First-principles data

silicon vacancy (V_Si) in the vicinity of the Si(111)-SiO$_2$ interface, 3.8 Å into the Si from interface 2, at a site bonded to 4 Si; r2SCAN meta-GGA (remark: one site in one model; one charge is only metastable; a nearby site is lower; a lower state of another sort isn't counted; the same calculation in HSE06 missed its lab check); E(-1/-2) − E$_V$, with E$_V$ of Si: 0.90 eV